Simulation summary

| crystal | symmetry | system | functional | compression modulus [GPa] |
|---|---|---|---|---|
| tetragonal Sc2TiN3 | #139 | - | r²SCAN | 235 |
| hexagonal Zr5BSb3 | #193 | - | r²SCAN | 125 |
| monoclinic CuRuO4 | #14 | - | r²SCAN | 194 |
| Ba2Au17 | R-3m | no spin | r²SCAN+rVV10 | 122 |